{"formula": "GaAlN2", "sg": "P4/mmm", "case": "on the lattice of ScAlN2", "xc": "PET-OMat-S (machine-learned potential)", "G_Hill [GPa]": 99.84, "E_Hill [GPa]": 238.7, "C11 [GPa]": 351.6, "C12 [GPa]": -65.89, "C13 [GPa]": 108.6, "C33 [GPa]": 169.0}
{"formula": "CuAu-I ordered InGaAs2", "xc": "DFT (LDA)", "remark": "doubtful: the run may have ended in a false, metastable or unconverged electronic or spin state", "G_Hill [GPa]": 31.64, "E_Hill [GPa]": 81.66, "C11 [GPa]": 107.9, "C12 [GPa]": 36.25, "Poisson's ratio νH in the Hill approximation": 0.290, "empirical Vickers hardness estimate [GPa]": 4.777}